crystal	system	method	remark	mean Bader charge of added Cl bonded to 1 Ga and 1 In [e]	mean r_Cl–In for added Cl bound to 1 Ga and 1 In [Å]	avg. Cl–Ga bond length, added Cl coordinated by 1 Ga and 1 In atoms [Å]
clean In0.5Ga0.5As(110) surface after uptake of 4.1 Cl atoms/nm²	1.46 nm² cell	r2SCAN+rVV10	a rebuilt layer, which a real surface needn't reach; the alloy is an ordered stand-in	-0.61	2.559	2.351